Calculated properties

PW91 gives cubic barium zirconate (space group Pm-3m) (remark: doubtful) a harmonic mean of the directional hole effective masses of 1.267 m₀.

PBE+D3 gives Ga3AsSb2 (space group P3m1) (+2% biaxial strain in the (0001) plane) an average volume per atom of 29 A^3/atom.